formula; symmetry; case; functional; remark; formation energy [eV atom⁻¹]
Sc2Hf3Zr3N8; Fmmm; -; N12; -; -1.74
Cd2Mg2S3Se; P4/mmm, no. 123; -; AM05; -; -0.93
Cd4MgS3Se2; R3m, no. 160; -; HSE; -; -0.92
La2Se5Sn; Pbam, no. 55; -; r²SCAN; -; -1.64
scandium arsenate; P21/c, no. 14; -; SevenNet-l3i5 (machine-learned potential); -; -2.14
CaPZr; P4/nmm, no. 129; -; r²SCAN+SOC; doubtful: it includes the strain energy of another functional's geometry; -1.07
Ge5Si3Sn4; Cm, no. 8; -; AM05; doubtful: it includes the strain energy of another functional's geometry; 0.09
Al8CoNiRh6; I4/mmm, no. 139; -; r²SCAN; -; -1.02
Se4SnZr; Imm2, no. 44; -; LDA; -; -0.84
Al2BGaN4; I-4, no. 82; -; GGA-PBEsol; -; -1.05
La5Ag4Al; P4/mmm; -; HSE; doubtful: it includes the strain energy of another functional's geometry; -0.31
CuSc3; Pnma, no. 62; -; r²SCAN+D3(BJ)-ATM; -; -0.16
Ta4VCrFe2; P4/mmm; -; PET-OMat-S (machine-learned potential); -; -0.12
BaCu2Si; Pmmn; -; GGA-PBEsol; -; -0.28
CoNi5Ti6; C2/m, no. 12; -; MACE-MPA-0 (machine-learned potential); -; -0.35
Ca2GaPd6; C2/m, no. 12; -; r²SCAN+rVV10; -; -0.65
GeSe4Sn; P2/m, no. 10; sheet, 1L; SevenNet-l3i5 (machine-learned potential); doubtful: it includes the strain energy of another functional's geometry; -0.23
AsAuN2V4; P-6m2, no. 187; -; r²SCAN+SOC; doubtful: it includes the strain energy of another functional's geometry; -0.78
AlCaGa2Pd4; R-3m, no. 166; -; PET-MAD-S 1.6 (machine-learned potential); -; -0.75
Ni3Sc2Y; P4/mmm, no. 123; -; r²SCAN; -; -0.42
La8SbAs4S3; R-3m; -; r²SCAN; -; -2.04
AgAu3In; C2/c; -; GGA-PBEsol; -; -0.12
Cd3RuZn3; C2/m, no. 12; -; HSE; -; 0.00
CGe4SiSn4; P1, no. 1; -; WC; doubtful: it includes the strain energy of another functional's geometry; 0.21